Simulation summary

formula & system & functional & remark & result \\
\hline
an isolated pair of neutral Mo and Hg atoms & lowest electronic state found, spin-unrestricted & scalar-relativistic PBE0 & unlike r2SCAN's & net unpaired electron count at an internuclear distance of 0.9 Å 2; net unpaired electron count at an internuclear distance of 1.3 Å 2 \\
calcium–gallium neutral-atom pair in isolation & lowest state identified, spin-unrestricted SCF & scalar-relativistic Hartree-Fock & unlike r2SCAN's & net unpaired electron count at an internuclear distance of 1.6 Å 3; net unpaired electron count at an internuclear distance of 2.6 Å 1 \\
bromine–rhenium neutral-atom pair in isolation & lowest state identified, spin-unrestricted SCF & scalar-relativistic CCSD(T) & unlike r2SCAN's & net unpaired electron count at an internuclear distance of 1.5 Å 0.00 \\
an isolated pair of neutral Ne and Ta atoms & lowest electronic state found, spin-unrestricted & scalar-relativistic r2SCAN & - & net unpaired electron count at an internuclear distance of 2 Å 3; net unpaired electron count at an internuclear distance of 2.2 Å 3; net unpaired electron count at an internuclear distance of 2.4 Å 3; net unpaired electron count at an internuclear distance of 2.6 Å 3; net unpaired electron count at an internuclear distance of 2.8 Å 3; net unpaired electron count at an internuclear distance of 3 Å 3 \\
lutetium–thallium neutral-atom pair in isolation & lowest state identified, spin-unrestricted SCF & scalar-relativistic MP2 & unlike r2SCAN's & net unpaired electron count at an internuclear distance of 0.9 Å 0.00; net unpaired electron count at an internuclear distance of 1.4 Å 2; net unpaired electron count at an internuclear distance of 1.5 Å 2 \\
scandium–rhenium neutral-atom pair in isolation & lowest state identified, spin-unrestricted SCF & scalar-relativistic r2SCAN & spin-contaminated, so the true ground state's may differ & net unpaired electron count at an internuclear distance of 2 Å 2 \\
oxygen–sodium neutral-atom pair in isolation & lowest state identified, spin-unrestricted SCF & scalar-relativistic r2SCAN & - & net unpaired electron count at an internuclear distance of 0.3 Å 1; net unpaired electron count at an internuclear distance of 0.35 Å 1; net unpaired electron count at an internuclear distance of 0.45 Å 1; net unpaired electron count at an internuclear distance of 0.5 Å 1; net unpaired electron count at an internuclear distance of 0.6 Å 1; net unpaired electron count at an internuclear distance of 0.7 Å 1 \\
lithium–scandium neutral-atom pair in isolation & lowest state identified, spin-unrestricted SCF & scalar-relativistic r2SCAN & - & net unpaired electron count at an internuclear distance of 0.3 Å 2; net unpaired electron count at an internuclear distance of 0.35 Å 2; net unpaired electron count at an internuclear distance of 0.4 Å 2; net unpaired electron count at an internuclear distance of 0.45 Å 2; net unpaired electron count at an internuclear distance of 0.5 Å 2; net unpaired electron count at an internuclear distance of 0.6 Å 2 \\
sulfur–tungsten neutral-atom pair in isolation & lowest state identified, spin-unrestricted SCF & scalar-relativistic ωB97M-V & unlike r2SCAN's & net unpaired electron count at an internuclear distance of 1.3 Å 2; net unpaired electron count at an internuclear distance of 1.4 Å 2; net unpaired electron count at an internuclear distance of 1.5 Å 2; net unpaired electron count at an internuclear distance of 1.6 Å 2; net unpaired electron count at an internuclear distance of 1.8 Å 2; net unpaired electron count at an internuclear distance of 2 Å 2 \\
boron–iodine neutral-atom pair in isolation & lowest state identified, spin-unrestricted SCF & scalar-relativistic CCSD(T) & unlike r2SCAN's & net unpaired electron count at an internuclear distance of 0.5 Å 0.00; net unpaired electron count at an internuclear distance of 1 Å 0.00 \\
tantalum–iridium neutral-atom pair in isolation & lowest state identified, spin-unrestricted SCF & scalar-relativistic LDA & unlike r2SCAN's & net unpaired electron count at an internuclear distance of 0.45 Å 0.00; net unpaired electron count at an internuclear distance of 1.3 Å 0.00; net unpaired electron count at an internuclear distance of 1.8 Å 0.00; net unpaired electron count at an internuclear distance of 2 Å 0.00 \\
sodium–scandium neutral-atom pair in isolation & lowest state identified, spin-unrestricted SCF & scalar-relativistic PBE0 & unlike r2SCAN's & net unpaired electron count at an internuclear distance of 0.125 Å 0.00; net unpaired electron count at an internuclear distance of 0.2 Å 2; net unpaired electron count at an internuclear distance of 1 Å 2; net unpaired electron count at an internuclear distance of 1.1 Å 2; net unpaired electron count at an internuclear distance of 1.2 Å 2 \\